Simulation summary

surface-hydroxylated m-HfO<sub>2</sub>(-111) (2.3 OH_t and 2.3 OH_br per nm²), surface Hf atom (bonded to 5 O, and to F of the adsorbate; 2.0 Å below the adsorbate-free surface's top heavy atom) beside reacted NF3 (split into FN (on O) and 2 × F (on Hf)), adsorbate coverage of 0.76 per nm²; r²SCAN ΔSCF on r²SCAN+rVV10 geometries (remark: its lab check passed, but had no case like this; its calibration, in a metal, may not carry over; other products may be lower; less sure for a transition metal in a compound); Hf 4f7/2 XPS peak position on a binding-energy scale zeroed at the adsorbate-free surface's vacuum level and calibrated with one measured line 21.74 eV